{"compound": "H/Ge(001)-(2×1), H-covered everywhere but the reaction site", "system": "reaction GeCl4(g) → GeCl3* + Cl* (dissociative adsorption) at the two atoms of one dimer (bare Ge and bare Ge), 2.56 nm² simulation cell", "method": "r²SCAN+rVV10", "remark": "not checked against measurements", "adsorption energy before reaction (negative if bound) [eV]": -0.45, "reaction energy (from the separated reactants to the product) [eV]": -2.53}
{"compound": "(100) surface of Si₀.₅Ge₀.₅ in the 2×1 reconstruction with one Cl at each end of every dimer", "system": "etch step (*Si)2GeCl2 + HCl(g) → (*Si)GeCl3 + *SiH (HCl breaking the Ge-Si back bond; once the site has reacted with 1 HCl), at the germanium atom that originally has 2.17 and 2.19 Å Ge-Cl bonds and 2.41 and 2.43 Å Ge-Si bonds, losing the 2.43 Å bond, 1.22 nm² per cell", "method": "r²SCAN+rVV10", "remark": "not checked against measurements; includes the strain of a crowded layer; one random arrangement of the alloy", "adsorption energy before reaction (negative if bound) [eV]": -0.21, "reaction energy (from the separated reactants to the product) [eV]": -0.43}
{"compound": "bare amorphous HfO2", "system": "etch step COF2(g) → COF (on 1 Hf and 1 O) + F (on 2 Hf), with the surface's O-Hf formed, and Hf-O and O-Hf parted (COF2 breaking its C-F bond), 1.19 nm² cell", "method": "HSE06-D3(BJ)//r²SCAN+rVV10", "remark": "not checked against measurements; one patch of a glass that a learned potential made", "adsorption energy before reaction (negative if bound) [eV]": -1.00, "reaction energy (from the separated reactants to the product) [eV]": -2.84}
{"compound": "dimerized diamond(100)-(2×1) surface with a full monolayer of H, one per dimer atom", "system": "etch step (*C)2(*CH)CH + H(g) → (*C)2CH2 + *CH• (H• breaking the C-C dimer bond), in-plane supercell area: 1.01 nm2", "method": "HSE06-D3(BJ)//r²SCAN+rVV10", "remark": "not checked against measurements", "adsorption energy before reaction (negative if bound) [eV]": 0.00, "reaction energy (from the separated reactants to the product) [eV]": -0.65}
{"compound": "α-cristobalite SiO2(101) with 4.9 single silanols per nm²", "system": "etch step (*NH)Si(CH3)3 + HCl(g) → *NH2 + SiCl(CH3)3(g) (HCl breaking the last Si-N back bond), 1.63 nm² cell", "method": "RPBE//r²SCAN+rVV10", "remark": "not checked against measurements; a proton is already shared or passed in the adsorbed state", "adsorption energy before reaction (negative if bound) [eV]": -0.31}
{"compound": "amorphous Si₃N₄ surface terminated with 4.3 NH₂ and 4.3 NH per nm²", "system": "etch step (*N)SiF3 + HF(g) → *NH + SiF4(g) (HF breaking the last Si-N back bond; once the site has reacted with 2 HF; the site also has a dative bond to *NH2), reacting Si initially bonded to three F (1.61, 1.61, 1.63 Å) and two N (1.73, 2.15 Å), breaking the 1.73 Å bond, cell area 1.16 nm²", "method": "HSE06-D3(BJ)//r²SCAN+rVV10 with a CCSD(T) cluster correction", "remark": "not checked against measurements; one patch of a glass that a learned potential made; one site of one small amorphous model; the surface is metastable, as it has a lower form", "adsorption energy before reaction (negative if bound) [eV]": -0.82}
{"compound": "clean InP(110) surface", "system": "reaction H2O(g) → OH* + H* (dissociative adsorption; OH goes to the In atom and H to the P atom) at two bonded surface atoms (bare In and bare P), computational cell spanning 1.47 nm^2", "method": "rev-vdW-DF2//r²SCAN+rVV10", "remark": "not checked against measurements", "adsorption energy before reaction (negative if bound) [eV]": -0.85, "reaction energy (from the separated reactants to the product) [eV]": 0.37, "reaction energy (from the separated reactants to the product, at the best site found) [eV]": -0.36}
{"compound": "α-Al₂O₃(0001), hydroxylated, 15.3 bridging OH groups/nm²", "system": "reaction (O)2AlMe* + H2O → (O)2Al(OH)* + CH4 (co-reactant's ligand exchange; following O-H* + AlMe3 → O-AlMe2* + CH4 and then O-H* + O-AlMe2* → (O)2AlMe* + CH4; the grafted Al is bonded to two O and one OH of the surface), 1.37 nm² simulation cell", "method": "rev-vdW-DF2//r²SCAN+rVV10", "remark": "not checked against measurements", "adsorption energy before reaction (negative if bound) [eV]": -0.64, "reaction energy (from the separated reactants to the separated products) [eV]": -1.48, "reaction energy (from the separated reactants to the adsorbed products, before desorption) [eV]": -1.63, "desorption energy of the gaseous product [eV]": 0.15}
{"compound": "InF₃(011̄2) slab", "system": "ligand transfer F* + AlH(CH3)2 → H* + AlF(CH3)2, which hands H to a top In atom (originally bonded to 6 F), in-plane supercell area: 1.17 nm2", "method": "r²SCAN+rVV10", "remark": "not checked against measurements", "adsorption energy before reaction (negative if bound) [eV]": -2.47, "reaction energy (from the separated reactants to the separated products) [eV]": -0.66, "reaction energy (from the separated reactants to the adsorbed products, before desorption) [eV]": -2.58, "desorption energy of the gaseous product [eV]": 1.93}
{"compound": "clean InSb(110) surface", "system": "reaction H2O(g) → OH* + H* (dissociative adsorption; OH goes to the In atom and H to the Sb atom) at two bonded surface atoms (bare In and bare Sb), 1.80 nm² simulation cell", "method": "RPBE//r²SCAN+rVV10", "remark": "not checked against measurements", "adsorption energy before reaction (negative if bound) [eV]": -0.33, "reaction energy (from the separated reactants to the product) [eV]": 0.74}
{"compound": "clean α-MoO₃(010) surface", "system": "ligand transfer O* + TaF5 → O-TaF4* + F*, which hands F to a top Mo atom (originally bonded to 6 O), in-plane supercell area: 1.29 nm2", "method": "RPBE//r²SCAN+rVV10", "remark": "not checked against measurements; the slab may be too thin", "adsorption energy before reaction (negative if bound) [eV]": 0.21, "reaction energy (from the separated reactants to the product, at the best site found) [eV]": 0.85}
{"compound": "LiF(100) slab", "system": "ligand transfer F* + In(CH3)3 → CH3* + InF(CH3)2, which hands CH3 to a top Li atom (originally bonded to 5 F), in-plane supercell area: 1.18 nm2", "method": "r²SCAN+rVV10", "remark": "not checked against measurements", "adsorption energy before reaction (negative if bound) [eV]": -0.79}
{"compound": "Si(100)-(2×1) with H-Si-Si-H surface dimers", "system": "reaction Si-H* + Cu(dmap)2 → Si-Cu(dmap)* + Hdmap (ligand exchange on a hydrogen-ended surface; dmap = 1-dimethylamino-2-propoxo), 1.18 nm² simulation cell", "method": "RPBE//r²SCAN+rVV10", "remark": "not checked against measurements", "adsorption energy before reaction (negative if bound) [eV]": 0.49, "reaction energy (from the separated reactants to the separated products) [eV]": 0.17, "reaction energy (from the separated reactants to the separated products, at the best site found) [eV]": 0.35, "reaction energy (from the separated reactants to the adsorbed products, before desorption) [eV]": 1.01, "desorption energy of the gaseous product [eV]": -0.84}
{"compound": "hydroxylated anatase TiO2(001), with 4.7 terminal OH per nm²", "system": "reaction O-H* + TiI4 → O-TiI3* + HI (first ligand exchange), 1.28 nm² cell", "method": "RPBE//r²SCAN+rVV10", "remark": "not checked against measurements; other bonds change too", "adsorption energy before reaction (negative if bound) [eV]": 0.48}
{"compound": "hydroxylated bixbyite In2O3(111), with 3.4 bridging OH per nm²", "system": "reaction O-In(NMe2)2* + H2O → O-In(NMe2)(OH)* + HNMe2 (co-reactant's ligand exchange; following O-H* + In(NMe2)3 → O-In(NMe2)2* + HNMe2; the grafted In is bonded to two O of the surface), 1.78 nm² cell", "method": "HSE06-D3(BJ)//r²SCAN+rVV10", "remark": "not checked against measurements", "adsorption energy before reaction (negative if bound) [eV]": -1.22, "reaction energy (from the separated reactants to the separated products) [eV]": -0.03, "reaction energy (from the separated reactants to the separated products, at the best site found) [eV]": -0.09, "reaction energy (from the separated reactants to the adsorbed products, before desorption) [eV]": -0.80, "desorption energy of the gaseous product [eV]": 0.78}
{"compound": "H-covered InN(000-1)", "system": "reaction GaCH3(g) + H* → GaH(CH3)* (insertion in a surface bond) at a surface N atom, H on three top atoms in four, 1.30 nm² cell", "method": "rev-vdW-DF2//r²SCAN+rVV10", "remark": "not checked against measurements", "adsorption energy before reaction (negative if bound) [eV]": -1.39, "reaction energy (from the separated reactants to the product) [eV]": -1.09}